First-principles data

HfNiSi2 (Pmn2_1, no. 31), +0.75% biaxial strain in the (001) plane
functional: DFT-PBEsol
N(E) within ~0.2 eV of EF: 0.294 states/eV per atom
E_strained − E_unstrained: 1.545 meV per atom
average of the two in-plane principal stresses (tension taken as positive): 2.309 GPa

SrPbSn2O6 (I-42m, no. 121)
functional: MACE-MPA-0 (machine-learned potential)
enthalpy of formation: -1.96 eV atom⁻¹

L21 AuAgZn2
functional: DFT-PBEsol
a-axis length: 6.241 angstrom
ρ: 11.90 g/cm^3
mean nearest-neighbour (NN) spacing: 2.703 angstrom
expt.: a = 6.296 Å (L2_1 Cu2MnAl type, slow cooled to room temperature)

alpha-magnesium chloride (R-3m, no. 166), +2.4% biaxial strain in the (0001) plane, other dimensions held
functional: PBE+D3(BJ)
remark: without LO-TO splitting
highest phonon wavenumber at q = 0 (without LO–TO splitting): 327 1/cm

rock-salt CaSe (Fm-3m), +1.12% shear strain between [001] and [110]
functional: PBE+D3(BJ)
E_strained − E_unstrained: 0.267 meV per atom
shearing stress (τ): 0.303 GPa

Mo2CoNiSi2 (R-3m, no. 166)
functional: DFT (LDA)
total magnetic moment per atom: 0.19 Bohr magnetons per atom

t-zirconia
functional: PW91
theoretical electronic band gap: 4.07 eV
expt.: band gap 5.8 eV (tetragonal)

YSc2In3N6 (Cm, no. 8), -1.2% biaxial strain in the (001) plane
functional: DFT-PBE
remark: doubtful
electron effective mass: 0.21 m0